Calculated properties

| compound | space group | system | theory | remark | result |
|---|---|---|---|---|---|
| monoclinic ZrSe$_3$ | P2$_1$/m, #11 | platinum incorporated on the zirconium sublattice (Pt$_{\mathrm{Zr}}$), x_Pt = 25% | DFT-LDA | - | calculated E$_{gap}$ (HOMO-LUMO) 0.000 eV |
| GaS | R-3m | Cr substituting for S, 25% Cr | DD-r²SCANH | - | calculated E$_{gap}$ (HOMO-LUMO) 0.000 eV |
| orthorhombic In$_3$P$_2$As | Pmm2, #25 | neutral indium on the arsenic site (In$_{\mathrm{As}}$), 24 atoms/cell | HSE03 | doubtful: the moment doesn't fit the electron count, so bands are partly filled on this k-mesh | calculated E$_{gap}$ (HOMO-LUMO) 0.000 eV; net spin magnetization integrated over the cell 0.999 μB; largest local magnetic moment (spin contribution) 0.159 μB |
| MgCdSTe | R3m | Ag substituting for Cd (next to 1 S and 3 Te), 1 in 8 | HSE | - | calculated E$_{gap}$ (HOMO-LUMO) 0.000 eV |